DFT results

hybrid DFT (HSE06) run on hexagonal CoInNi2Sb in No. 187, tin-for-indium substitution, 1 in every 6 substituted (remark: doubtful: it includes the strain energy of another functional's geometry) finished: substitution energy = -2.96 eV
HISS+SOC run on ordered In0.5Ga0.5As, (110) slab, ca. 8 Å thick, outermost arsenic exchanged for phosphorus finished: theoretical smallest direct gap = 2.085 eV
DFT (LDA) run on rhombohedral CdI2 in No. 166, free-standing 2D crystal, 1L finished: ionization energy = 6.37 eV
PET-OMat-S (machine-learned potential) run on tetragonal Ag2InMg2 in No. 127, (100) slab, 11.3 Å slab finished: surface energy = 0.74 J/m2
SevenNet-0 (machine-learned potential) run on K3ScTa2O9 in P-3m1, neutral Ta vacancy, 30-atom cell, from the pure elements finished: formation energy = 15.34 eV
DFT (r2SCAN) run on orthorhombic PSc3 in No. 62, neutral scandium-site vacancy (14-fold site), supercell size: 32 atoms, chemical potential limit: Sc-rich finished: formation energy = 2.73 eV
DFT (r2SCAN) run on monoclinic Au6Ba3Cd2Mg3Zn in No. 5 finished: density = 8.672 g/cm³, mean distance to the nearest neighbour = 2.893 Å, lattice constant a = 6.336 Å, lattice constant b = 18.90 Å, lattice constant c = 7.008 Å, β of the conventional cell = 116.8 °
hybrid DFT (HSE06) run on triclinic GeSc2Te4 in No. 2 finished: theoretical smallest direct gap = 1.286 eV
SG4 run on triclinic Cu2LaNi in No. 2, (001) slab, 12.0 Å slab finished: work function = 3.75 eV
DFT-PBEsol run on MgCd3Zn2O6 in Pm, neutral Zn-on-Cd antisite (site 2 of 3), 24-atom cell, from the pure elements finished: formation energy = -0.94 eV
DFT-PBEsol run on orthorhombic GaInMgO4 in No. 74, germanium-for-indium substitution, 1 in every 4 substituted finished: substitution energy = 0.74 eV
r2SCAN+rVV10 run on monoclinic CCr2Si2Y2 in No. 12, (100) slab, 8.5 Å slab finished: work function = 3.80 eV
r2SCAN+rVV10 run on monoclinic Al5As5InSb in No. 8 finished: theoretical widest gap near the Fermi level = 1.369 eV, theoretical gap between filled and empty levels = 1.369 eV
DFT (r2SCAN) run on Fe2ZnAl in P4/mmm finished: lattice constant a = 3.633 Å, lattice constant c = 3.848 Å, density = 6.673 g/cm³, mean distance to the nearest neighbour = 2.569 Å, mean distance from Fe to its 12 nearest neighbours = 2.620 Å
DFT-PBEsol run on CrIr5 in P-62m, (10-10) surface, 12.2 Å film finished: mean distance to the nearest neighbour = 2.586 Å, distance between the film's outermost nuclei = 10.59 Å, shortest distance between two atoms = 2.548 Å
hybrid DFT (HSE06) run on tetragonal FMg2N in No. 141, (110) slab, 5.9 Å slab finished: theoretical smallest direct gap = 1.873 eV